Simulation summary

DFT-r2SCAN run on Si substituting for Ru at the Σ7 (321)[-111] symmetric tilt grain boundary in CsCl-type RuAl, 3.0 solute atoms per nm² (remark: the solute changed the boundary's structure) finished: shortest Si-Ru distance = 2.26 Å, shortest Si-Al distance = 2.55 Å, Bader charge of the Si solute = 0.30 e, expansion normal to the boundary, relative to the clean one = -0.04 Å
r²SCAN+rVV10 run on ZrO2:(In,Ta) in the polar Pca2₁ phase, on 3.12% and 3.12% of cation sites respectively, fully relaxed, single Zr30InTaO64 SQS finished: mean Bader charge of In = 2.04 e, mean Bader charge of Zr = 2.69 e, mean Bader charge of Ta = 3.04 e, mean Bader charge of O = -1.34 e
a mean-field microkinetic model on r²SCAN+rVV10//rev-vdW-DF2 (worse than guessing on published processes) run on thermal ALD of Al3Ti on Al-terminated Al3Ti(110) from TiBr4, then Al(CH3CH(CH2)CH3)3, doses: 10 Pa for 2 s then 100 Pa for 10 s, with 5 s purges (remark: this model missed its lab check; no growth of Al3Ti, with solid TiC favoured; that may be false, as this functional puts deposition too far uphill) finished: net Al growth per cycle (100 °C) = 0.00 atoms/nm², net Ti growth per cycle (100 °C) = 0.00 atoms/nm²
ωB97M-V//ωB97X-D3(BJ) run on loss of F⁻ from gaseous ZrF3(NH2)⁻ to give ZrF2(NH2) (remark: not checked against measurements) finished: dissociation energy at 0 K = 3.56 eV
rev-vdW-DF2 run on dissociation of adsorbed NH2N into adsorbed NHN and H on Mo(111) (remark: this method missed its lab check) finished: activation barrier from the adsorbed reactant = 0.83 eV
DD-r²SCAN run on baddeleyite (ZrO2), substitutional Nb on the Zr site, ground-state structure at each charge state q (remark: not checked against measurements) finished: relaxation volume (charge -1, Fermi level at the valence band top) = 2.6 Å³, relaxation volume (charge -1, Fermi level at the conduction band bottom) = 2.3 Å³
ωB97X-D3(BJ) run on transition state of the gas-phase protolysis Ir(EtCp)(chd) + CH3OH → Ir(CH3O)(chd) + EtCpH, singlet path; EtCpH: 1-ethylcyclopentadiene, chd: 1,3-cyclohexadiene finished: magnitude of the imaginary frequency = 1289 cm-1, total Hirshfeld charge on the first reactant's atoms = -0.01 e
DD-r²SCAN run on alpha-quartz SiO2 (space group P3221), O monovacancy, ground-state structure at each charge state q (remark: not checked against measurements) finished: lowest principal value of the elastic dipole (positive if it expands the crystal) (charge 0) = -9.5 eV, middle principal value of the elastic dipole (positive if it expands the crystal) (charge 0) = 0.4 eV, highest principal value of the elastic dipole (positive if it expands the crystal) (charge 0) = 2.3 eV
r²SCAN-D4//ωB97X-D3(BJ) run on gaseous PH2(CF3), name: (trifluoromethyl)phosphine (remark: this method's mean absolute error is over its lab check's limit) finished: vertical ionization energy = 10.80 eV
HSE06 (partly with r²SCAN force constants) + T-matrix and Boltzmann transport run on diamond cubic Si (space group Fd-3m), As interstitial defect, +1 charge state, excluding phonon scattering by free carriers (remark: the same calculation in r2SCAN missed its lab check on dopants that give free carriers; rough, as it's largely extrapolated to long waves; from a small supercell, whose images affect the defect strongly) finished: lattice thermal conductivity at 300 K (1e21 defects/cm³) = 21.6 W/(m K)
PBEsol ΔSCF on r²SCAN+rVV10 geometries run on amorphous InGaZnO4 with a surface OH density of 6.9 nm⁻², Si atom (bonded to 3 H and N, and to O of the surface) of intact adsorbed trisilylamine, adsorbed at an areal density of 0.86/nm² (remark: not checked against measurements; one small patch, and a learned potential made the glass; the surface is metastable, as it has a lower form; at best metastable, as a reacted form is lower) finished: core-level Si 2p3/2 binding-energy shift (relative to Si bonded to 3 H and N in gaseous SiH3(NSi2H6)) = -1.51 eV
r²SCAN+rVV10 run on HfO2 in non-crystalline form, one N2 molecule, energetically preferred site in one glass model, centered 1.87 Å from the nearest atom of the unperturbed network, closest approach N–O at 2.36 Å (remark: not checked against measurements; a learned potential made the glass; bonds of the glass change; for the intact gas, which may also react with the glass) finished: solution energy (from the free gas, negative if bound) = 1.18 eV, zero-point correction to the solution energy = 0.08 eV